Relaxed structures from a DFT study of Cu on Zn's site at the threading mixed (a+c) dislocation in ZnO (P63mc)

They can include metastable forms and reference structures, such as a clean host or a free molecule. Learned potentials proposed many of the starting structures, and made any amorphous part.

The defect in the dipole's cell (CuO336Zn335, net moment 1 μB), relaxed in r2SCAN:
672
Lattice="19.4025 -19.5811 2.2742 19.1206 19.5811 -3.3933 0 0 10.4225" pbc="T T T"
O 21.892 9.304 -1.958
O 17.095 12.113 -2.011
O 23.551 12.133 -1.99
O 15.597 15 -1.959
O 20.342 12.111 -1.928
Zn 28.356 7.485 -1.787
O 18.89 14.922 -1.824
O 22.131 14.934 -1.819
Zn 13.812 10.294 -1.66
Zn 26.729 10.253 -1.614
O 17.658 17.725 -1.61
O 20.872 17.72 -1.608
Zn 15.41 7.358 -1.512
Zn 15.457 13.08 -1.464
Zn 25.154 7.49 -1.424
Zn 17.018 10.217 -1.425
Zn 23.511 10.267 -1.387
Zn 25.182 13.063 -1.406
Zn 26.903 4.752 -1.331
Zn 18.691 7.421 -1.307
Zn 21.948 7.461 -1.274
Zn 20.274 10.234 -1.327
Zn 18.71 13.023 -1.301
Zn 21.956 13.047 -1.284
Zn 17.247 15.827 -1.184
Zn 20.518 4.666 -1.097
Zn 23.74 4.687 -1.135
Zn 20.513 15.83 -1.129
Zn 35.758 0.901 -0.974
Zn 28.905 2.128 -0.994
Zn 32.567 1.27 -0.935
Zn 25.768 1.923 -0.896
Zn 19.273 18.623 -0.894
Zn 19.364 1.902 -0.817
Zn 22.569 1.903 -0.823
Zn 30.657 -0.506 -0.716
O 32.87 4.742 -0.695
Zn 21.333 -0.89 -0.482
Zn 24.534 -0.881 -0.505
Zn 27.706 -0.832 -0.514
O 8.459 1.945 -0.519
O 11.659 1.888 -0.534
Zn 34.577 3.761 -0.446
O 7.224 4.713 -0.289
Zn 26.585 -3.659 -0.161
Zn 13.015 0.558 -0.218
O 31.695 -4.396 -0.126
O 10.555 4.63 -0.127
O 9.031 7.486 -0.084
Zn 29.874 -3.531 0.037
Zn 3.655 0.921 0.026
Zn 6.853 0.935 0.009
Zn 10.033 0.878 -0.004
O 29.8 4.716 -0.043
Zn 17.029 -3.751 0.149
O 10.694 10.33 0.059
Zn 28.384 -6.42 0.158
Zn 5.588 3.739 0.242
O 12.307 7.393 0.17
O 28.258 7.546 0.179
Zn 8.837 3.718 0.304
O 13.866 10.315 0.337
Zn 31.512 3.963 0.376
O 13.96 4.409 0.354
Zn 7.365 6.548 0.434
O 26.659 10.303 0.354
Zn 31.616 -6.318 0.47
Zn 12.129 3.575 0.514
O 15.47 7.367 0.488
O 25.102 7.509 0.544
O 15.502 13.119 0.526
O 12.342 -4.739 0.634
O 26.87 4.777 0.639
Zn 10.595 6.474 0.603
Zn 29.892 6.572 0.587
O 17.051 10.237 0.564
O 23.472 10.298 0.586
O 25.12 13.121 0.568
Zn 15.574 -6.592 0.682
O 33.84 -1.733 0.682
O 18.716 7.409 0.679
O 21.944 7.452 0.702
O 20.274 10.25 0.653
O 18.717 13.061 0.682
O 21.927 13.091 0.694
O 10.739 -7.499 0.796
O 17.253 4.552 0.78
O 23.754 4.653 0.84
Zn 12.229 9.287 0.796
Zn 28.333 9.39 0.808
O 17.264 15.888 0.806
Zn 33.329 -3.646 0.877
O 20.539 4.623 0.888
Zn 13.824 6.33 0.939
O 20.49 15.889 0.855
Zn 14.046 -3.942 1.042
O 35.78 0.993 1.009
O 32.614 1.328 1.035
O 29.048 2 0.995
Zn 13.795 12.207 0.964
O 25.821 1.872 1.088
Cu 28.435 3.795 1.146
Zn 26.766 6.655 1.1
Zn 15.395 9.271 1.074
Zn 25.113 9.373 1.131
O 19.237 18.691 1.085
O 7.588 -7.467 1.185
Zn 12.42 -6.602 1.216
O 9.297 -4.691 1.209
O 30.628 -0.547 1.234
O 16.175 1.719 1.186
O 19.386 1.829 1.17
O 22.602 1.849 1.161
Zn 17.064 12.109 1.208
Zn 23.559 12.143 1.249
Zn 15.562 14.955 1.249
Zn 17.073 6.474 1.257
Zn 23.576 6.546 1.331
Zn 18.651 9.301 1.253
Zn 21.903 9.332 1.277
Zn 20.331 12.109 1.302
Zn 10.815 -9.352 1.393
Zn 35.499 -0.927 1.41
Zn 15.585 3.625 1.359
Zn 20.342 6.525 1.38
Zn 18.871 14.892 1.399
Zn 22.117 14.916 1.413
O 6.198 -4.632 1.469
O 11.335 -1.952 1.514
O 21.353 -0.96 1.502
O 24.566 -0.942 1.475
O 27.732 -0.897 1.457
Zn 25.389 3.761 1.484
O 34.52 3.883 1.51
O 14.93 -1.375 1.558
O 18.128 -1.025 1.563
Zn 32.51 -0.651 1.595
Zn 18.905 3.725 1.559
Zn 22.172 3.739 1.588
Zn 17.641 17.665 1.616
Zn 20.849 17.683 1.621
Zn 9.251 -6.577 1.7
O 4.963 -1.83 1.748
O 8.168 -1.823 1.654
O 12.973 0.587 1.737
Zn 10.947 -3.84 1.76
O 23.361 -3.743 1.788
O 26.63 -3.729 1.83
Zn 27.49 1.036 1.799
Zn 30.769 1.527 1.834
Zn 34.261 1.963 1.818
O 20.137 -3.761 1.866
Zn 17.832 0.903 1.93
Zn 21.011 0.949 1.903
Zn 24.238 0.969 1.871
O 20.133 -14.887 2.038
O 23.357 -14.876 1.958
O 21.904 -6.541 2.037
O 25.151 -6.524 2.011
O 29.962 -3.633 2.042
O 3.679 0.964 2.008
O 6.882 0.986 1.988
O 10.052 0.954 1.969
O 21.897 -12.11 2.115
O 25.148 -12.088 2.084
O 23.569 -9.318 2.103
O 26.834 -9.289 2.145
O 28.424 -6.461 2.146
O 16.965 -3.89 2.111
Zn 7.823 -3.712 2.086
Zn 14.858 0.632 2.107
O 16.969 -14.832 2.247
O 20.336 -9.341 2.213
O 18.688 -6.597 2.23
Zn 4.626 -3.717 2.228
Zn 22.978 -1.84 2.216
Zn 26.184 -1.819 2.217
Zn 29.408 -1.704 2.189
O 31.363 3.678 2.233
O 5.612 3.786 2.227
Zn 19.853 -18.691 2.344
O 18.683 -12.095 2.29
Zn 19.775 -1.857 2.277
Zn 13.056 -1.459 2.337
Zn 9.83 -0.972 2.342
O 8.879 3.785 2.295
Zn 16.59 -1.978 2.376
Zn 6.587 -0.918 2.426
O 7.387 6.586 2.417
Zn 21.766 -15.872 2.545
O 17.102 -9.342 2.486
O 31.677 -6.317 2.474
Zn 21.774 -4.639 2.53
Zn 24.997 -4.615 2.501
Zn 3.362 -0.933 2.475
O 12.21 3.677 2.518
O 15.462 -12.095 2.622
O 15.48 -6.56 2.648
Zn 28.288 -4.533 2.623
Zn 33.033 4.635 2.562
O 10.637 6.51 2.591
O 29.827 6.508 2.557
Zn 18.577 -15.897 2.669
Zn 23.535 -13.05 2.679
Zn 25.202 -10.225 2.735
Zn 23.541 -7.433 2.679
Zn 26.782 -7.393 2.719
Zn 18.633 -4.697 2.709
Zn 11.736 1.742 2.684
Zn 2.082 1.859 2.733
Zn 5.286 1.888 2.702
Zn 8.495 1.877 2.712
Zn 20.32 -13.072 2.777
Zn 21.981 -10.26 2.776
Zn 28.439 -10.218 2.837
Zn 20.351 -7.469 2.797
O 12.272 9.29 2.793
O 28.253 9.317 2.775
O 13.901 -9.33 2.902
Zn 30.029 -7.345 2.919
O 13.848 -3.674 2.894
O 33.404 -3.568 2.886
Zn 7.24 4.682 2.935
O 13.878 6.328 2.942
Zn 17.141 -13.042 3.027
Zn 18.776 -10.257 2.966
O 13.851 12.202 2.965
O 12.273 -12.088 3.094
Zn 17.16 -7.479 3.089
Zn 31.587 -4.394 3.054
O 28.265 3.63 3.089
Zn 10.536 4.586 3.084
O 26.682 6.531 3.066
Zn 9.006 7.48 3.135
O 15.437 9.252 3.07
O 25.072 9.324 3.101
O 12.331 -6.512 3.184
Zn 15.503 -4.671 3.196
Zn 29.959 4.655 3.181
O 17.107 6.434 3.247
O 18.669 9.282 3.237
O 17.094 12.114 3.2
O 23.55 12.135 3.222
Zn 15.581 -10.261 3.31
O 23.529 6.485 3.306
O 21.891 9.305 3.253
Zn 10.652 10.336 3.273
O 20.342 12.112 3.283
O 15.595 15.002 3.252
O 10.732 -9.283 3.36
O 35.462 -0.859 3.388
O 15.647 3.546 3.366
O 20.335 6.48 3.36
Zn 12.241 7.382 3.377
Zn 28.356 7.482 3.436
O 18.889 14.923 3.387
O 22.131 14.935 3.392
Zn 13.965 -13.017 3.454
Zn 13.996 -7.487 3.55
O 25.266 3.646 3.457
O 18.905 3.656 3.549
Zn 13.844 4.406 3.534
O 32.425 -0.6 3.561
O 22.119 3.663 3.569
Zn 13.812 10.295 3.551
Zn 26.728 10.252 3.595
O 17.655 17.726 3.601
O 20.871 17.721 3.603
O 9.164 -6.501 3.669
O 10.807 -3.703 3.725
Zn 15.409 7.359 3.7
Zn 15.456 13.082 3.747
Zn 12.39 -10.25 3.757
O 27.358 0.891 3.788
O 30.643 1.377 3.803
O 34.241 2.085 3.791
Zn 26.857 4.744 3.838
Zn 25.141 7.497 3.796
Zn 17.017 10.218 3.787
Zn 23.508 10.27 3.826
Zn 25.182 13.063 3.806
Zn 12.51 -4.68 3.883
Zn 33.823 -1.861 3.894
O 17.788 0.83 3.908
O 20.957 0.868 3.883
O 24.152 0.869 3.853
Zn 18.688 7.422 3.904
Zn 21.943 7.461 3.936
Zn 20.273 10.235 3.884
Zn 18.709 13.023 3.91
Zn 21.955 13.049 3.928
Zn 10.839 -7.453 4.043
Zn 17.211 4.605 3.988
Zn 17.246 15.828 4.027
O 7.734 -3.631 4.059
O 14.778 0.578 4.067
Zn 20.512 4.666 4.113
Zn 23.729 4.685 4.08
Zn 20.512 15.831 4.083
O 4.571 -3.652 4.205
O 22.926 -1.917 4.195
O 26.133 -1.915 4.197
O 29.323 -1.859 4.18
Zn 35.763 0.9 4.237
Zn 28.882 2.069 4.19
O 19.87 -18.637 4.325
O 19.723 -1.933 4.256
O 12.969 -1.323 4.301
O 9.739 -0.88 4.329
Zn 32.581 1.261 4.292
Zn 25.759 1.92 4.32
Zn 19.271 18.624 4.317
Zn 7.631 -7.448 4.431
O 16.592 -2.103 4.353
O 6.516 -0.842 4.407
Zn 16.157 1.854 4.396
Zn 19.362 1.902 4.393
Zn 22.564 1.902 4.385
O 21.776 -15.826 4.525
Zn 9.33 -4.717 4.456
O 21.714 -4.686 4.505
O 24.965 -4.662 4.485
O 3.311 -0.868 4.455
Zn 30.665 -0.517 4.495
O 32.899 4.758 4.517
O 18.568 -15.83 4.645
O 28.297 -4.584 4.623
O 23.538 -13.014 4.657
O 21.957 -10.243 4.75
O 25.207 -10.208 4.716
O 23.517 -7.445 4.657
O 26.796 -7.403 4.706
O 18.538 -4.757 4.677
Zn 6.194 -4.65 4.709
Zn 21.332 -0.89 4.729
Zn 24.533 -0.885 4.704
Zn 27.701 -0.839 4.707
O 2.032 1.916 4.711
O 5.243 1.944 4.682
O 8.459 1.945 4.693
O 11.659 1.888 4.677
O 20.301 -13.033 4.752
O 28.47 -10.203 4.827
O 20.291 -7.483 4.767
Zn 11.254 -2.074 4.754
Zn 14.898 -1.299 4.79
Zn 18.112 -0.914 4.785
Zn 34.59 3.759 4.769
O 18.725 -10.247 4.934
O 30.085 -7.349 4.92
Zn 8.131 -1.873 4.884
O 7.224 4.712 4.922
O 17.094 -12.999 4.992
Zn 23.339 -3.681 5.015
Zn 4.936 -1.865 4.979
Zn 13.015 0.558 4.993
Zn 18.297 -17.733 5.094
O 17.071 -7.514 5.056
O 31.694 -4.395 5.085
Zn 20.139 -3.68 5.098
Zn 26.583 -3.664 5.05
O 10.556 4.63 5.084
O 9.031 7.485 5.128
Zn 23.397 -14.908 5.191
Zn 25.135 -6.478 5.241
O 15.348 -4.78 5.15
Zn 29.873 -3.533 5.248
Zn 3.656 0.921 5.238
Zn 6.854 0.935 5.22
Zn 10.033 0.879 5.207
O 29.814 4.747 5.157
Zn 20.2 -14.926 5.276
Zn 25.156 -12.09 5.314
O 15.502 -10.277 5.276
Zn 23.579 -9.293 5.337
Zn 21.914 -6.489 5.272
O 10.694 10.329 5.27
O 13.877 -13.053 5.419
Zn 21.936 -12.114 5.353
Zn 26.817 -9.268 5.37
Zn 28.384 -6.42 5.369
Zn 17.029 -3.752 5.36
O 12.307 7.393 5.381
O 28.253 7.533 5.4
Zn 17.07 -14.891 5.491
Zn 18.755 -12.111 5.533
Zn 20.377 -9.317 5.454
O 13.89 -7.531 5.515
Zn 18.73 -6.541 5.473
Zn 5.589 3.739 5.454
Zn 8.837 3.718 5.516
O 13.866 10.315 5.548
Zn 31.524 3.981 5.555
O 13.959 4.409 5.565
Zn 7.365 6.547 5.645
O 26.657 10.3 5.564
O 12.306 -10.287 5.724
Zn 17.175 -9.351 5.729
Zn 31.616 -6.317 5.681
Zn 12.129 3.575 5.726
O 15.47 7.368 5.699
O 15.503 13.119 5.737
O 12.341 -4.741 5.846
O 26.833 4.716 5.802
Zn 10.596 6.474 5.814
Zn 29.915 6.599 5.79
O 25.107 7.496 5.762
O 17.052 10.237 5.775
O 23.476 10.293 5.799
O 25.12 13.12 5.78
Zn 15.56 -12.141 5.864
Zn 15.573 -6.594 5.893
O 33.832 -1.728 5.895
O 18.715 7.41 5.891
O 21.942 7.451 5.913
O 20.275 10.25 5.864
O 18.717 13.061 5.893
O 21.928 13.089 5.905
O 10.738 -7.502 6.008
O 17.25 4.552 5.991
Zn 12.229 9.287 6.007
Zn 28.327 9.382 6.019
O 17.265 15.888 6.017
Zn 13.991 -9.374 6.144
Zn 33.327 -3.643 6.089
O 20.532 4.624 6.099
O 23.742 4.649 6.056
Zn 13.824 6.33 6.15
O 20.491 15.888 6.066
O 35.775 0.994 6.22
O 28.968 1.963 6.16
Zn 13.795 12.207 6.175
Zn 12.391 -12.14 6.331
Zn 14.045 -3.946 6.253
O 32.597 1.327 6.256
O 25.804 1.862 6.308
Zn 28.457 3.827 6.348
Zn 26.763 6.602 6.294
Zn 15.395 9.271 6.285
Zn 25.117 9.363 6.344
O 19.237 18.691 6.297
O 7.588 -7.467 6.396
Zn 12.419 -6.604 6.428
O 9.296 -4.691 6.42
O 30.619 -0.55 6.445
O 16.173 1.72 6.397
O 19.383 1.83 6.381
O 22.593 1.847 6.371
Zn 17.064 12.109 6.419
Zn 17.073 6.474 6.469
Zn 23.572 6.543 6.543
Zn 18.651 9.302 6.464
Zn 21.903 9.331 6.488
Zn 20.331 12.109 6.513
Zn 23.56 12.14 6.46
Zn 15.562 14.956 6.46
Zn 10.814 -9.355 6.605
Zn 35.495 -0.927 6.621
Zn 15.584 3.625 6.571
Zn 20.341 6.526 6.592
Zn 18.871 14.893 6.61
Zn 22.117 14.914 6.624
O 6.198 -4.632 6.681
O 11.334 -1.952 6.725
O 21.35 -0.962 6.713
O 24.559 -0.951 6.685
O 27.721 -0.914 6.678
Zn 25.367 3.748 6.712
O 34.52 3.878 6.725
O 14.93 -1.374 6.769
O 18.127 -1.024 6.774
Zn 32.502 -0.646 6.815
Zn 18.9 3.725 6.771
Zn 22.159 3.736 6.8
Zn 17.64 17.667 6.827
Zn 20.849 17.683 6.832
Zn 9.25 -6.577 6.912
O 8.168 -1.823 6.866
O 12.972 0.586 6.948
Zn 10.947 -3.841 6.972
O 23.359 -3.747 7
O 26.627 -3.74 7.042
O 4.963 -1.829 6.96
Zn 27.467 1.015 7.028
Zn 30.713 1.523 7.012
Zn 34.251 1.959 7.028
O 18.24 -17.666 7.07
O 20.136 -3.761 7.077
Zn 17.829 0.903 7.141
Zn 21.004 0.946 7.115
Zn 24.222 0.958 7.079
O 20.136 -14.887 7.249
O 23.358 -14.877 7.169
O 21.904 -6.543 7.248
O 25.15 -6.529 7.222
O 3.677 0.964 7.219
O 6.881 0.986 7.199
O 10.051 0.954 7.18
O 21.898 -12.111 7.326
O 25.148 -12.089 7.295
O 23.569 -9.32 7.314
O 16.965 -3.888 7.322
Zn 7.823 -3.712 7.297
O 29.961 -3.637 7.254
Zn 14.857 0.633 7.319
O 20.337 -9.341 7.424
O 26.834 -9.29 7.356
O 18.689 -6.596 7.441
O 28.424 -6.464 7.357
Zn 4.626 -3.717 7.439
Zn 22.972 -1.847 7.428
Zn 26.171 -1.836 7.429
Zn 29.405 -1.71 7.403
O 31.348 3.677 7.408
O 5.612 3.786 7.439
O 16.976 -14.832 7.456
O 18.686 -12.094 7.501
Zn 19.773 -1.859 7.489
Zn 13.056 -1.46 7.549
O 8.879 3.785 7.506
Zn 19.855 -18.691 7.556
Zn 16.589 -1.977 7.587
Zn 9.83 -0.973 7.553
Zn 6.587 -0.918 7.637
O 7.387 6.586 7.629
O 17.106 -9.339 7.697
O 31.677 -6.317 7.685
Zn 21.772 -4.641 7.742
Zn 24.992 -4.622 7.714
Zn 3.361 -0.933 7.686
O 12.211 3.677 7.73
Zn 21.769 -15.873 7.757
O 15.471 -12.088 7.832
Zn 28.287 -4.536 7.835
Zn 33.024 4.624 7.767
O 10.637 6.51 7.803
O 29.834 6.517 7.759
Zn 18.581 -15.897 7.881
Zn 23.536 -13.05 7.89
Zn 25.203 -10.226 7.947
Zn 23.54 -7.436 7.891
Zn 26.782 -7.395 7.93
O 15.482 -6.557 7.858
Zn 18.632 -4.697 7.921
Zn 11.735 1.742 7.896
Zn 2.08 1.859 7.945
Zn 5.285 1.888 7.914
Zn 8.495 1.877 7.924
Zn 20.322 -13.073 7.989
Zn 21.981 -10.261 7.987
Zn 28.44 -10.219 8.049
Zn 20.35 -7.47 8.009
O 12.272 9.289 8.004
O 28.255 9.322 7.986
O 13.905 -9.323 8.111
Zn 30.03 -7.346 8.13
O 13.846 -3.674 8.104
O 33.404 -3.569 8.097
Zn 7.24 4.682 8.147
Zn 17.145 -13.041 8.238
Zn 18.777 -10.256 8.177
O 13.879 6.328 8.154
O 13.851 12.201 8.177
O 12.291 -12.071 8.3
Zn 17.161 -7.476 8.3
Zn 31.587 -4.395 8.266
O 28.324 3.681 8.316
Zn 10.537 4.586 8.295
O 26.691 6.518 8.264
Zn 9.006 7.48 8.346
O 15.437 9.252 8.282
O 25.076 9.322 8.313
O 12.329 -6.513 8.396
Zn 15.503 -4.668 8.407
Zn 30.016 4.683 8.422
O 18.67 9.282 8.449
Zn 15.584 -10.256 8.521
O 17.108 6.434 8.459
O 23.534 6.486 8.517
Zn 10.652 10.336 8.484
O 10.727 -9.287 8.572
O 35.461 -0.858 8.599
O 15.649 3.547 8.578
O 20.338 6.48 8.572
Zn 12.241 7.382 8.589
Zn 13.976 -13.005 8.67
O 25.302 3.666 8.689
Zn 13.845 4.406 8.745
Zn 13.998 -7.481 8.761
O 32.421 -0.602 8.778
O 18.909 3.657 8.762
O 22.129 3.664 8.782
O 9.163 -6.502 8.88
O 10.806 -3.704 8.937
Zn 12.396 -10.237 8.969
O 27.394 0.921 9.022
O 30.634 1.378 8.991
O 34.237 2.084 9.001
Zn 12.509 -4.68 9.094
Zn 33.821 -1.86 9.104
O 17.79 0.831 9.119
O 20.961 0.869 9.096
O 24.161 0.875 9.063
Zn 17.214 4.605 9.2
Zn 10.836 -7.455 9.253
O 7.734 -3.632 9.27
O 14.779 0.578 9.279
O 4.571 -3.653 9.417
O 22.929 -1.914 9.408
O 26.136 -1.907 9.408
O 29.326 -1.86 9.392
O 19.867 -18.636 9.537
O 19.723 -1.932 9.467
O 12.969 -1.323 9.513
O 9.739 -0.88 9.54
Zn 7.63 -7.452 9.642
O 16.592 -2.103 9.564
O 6.516 -0.842 9.618
Zn 16.158 1.854 9.607
O 21.775 -15.826 9.737
Zn 9.33 -4.718 9.667
O 21.715 -4.685 9.717
O 24.967 -4.659 9.698
O 3.311 -0.868 9.666
O 28.297 -4.583 9.834
O 18.567 -15.831 9.857
O 23.537 -13.014 9.869
O 25.206 -10.208 9.928
O 23.517 -7.444 9.869
O 26.796 -7.402 9.918
O 18.538 -4.757 9.888
Zn 6.194 -4.651 9.92
O 2.031 1.916 9.922
O 5.242 1.944 9.893
O 20.3 -13.034 9.964
O 21.957 -10.243 9.961
O 28.47 -10.203 10.038
O 20.291 -7.482 9.978
Zn 11.254 -2.074 9.965
Zn 14.899 -1.298 10.001
Zn 18.112 -0.914 9.997
O 18.725 -10.247 10.146
O 30.084 -7.349 10.132
Zn 8.131 -1.873 10.095
O 17.093 -13.001 10.203
Zn 23.339 -3.68 10.227
Zn 4.936 -1.865 10.19
Zn 18.293 -17.733 10.305
O 17.07 -7.514 10.268
Zn 20.139 -3.68 10.31
Zn 23.396 -14.908 10.402
O 15.348 -4.779 10.361
Zn 20.199 -14.926 10.488
Zn 25.156 -12.09 10.525
O 15.502 -10.279 10.488
Zn 23.579 -9.292 10.548
Zn 21.914 -6.489 10.484
Zn 25.135 -6.476 10.453
O 13.876 -13.058 10.635
Zn 21.936 -12.114 10.564
Zn 26.817 -9.268 10.582
Zn 17.069 -14.892 10.705
Zn 18.754 -12.112 10.744
Zn 20.377 -9.317 10.665
O 13.892 -7.53 10.727
Zn 18.73 -6.541 10.685
O 12.308 -10.283 10.936
Zn 17.174 -9.352 10.94
Zn 15.559 -12.143 11.077
Zn 13.994 -9.372 11.357
Zn 12.396 -12.132 11.548
O 18.237 -17.666 12.281
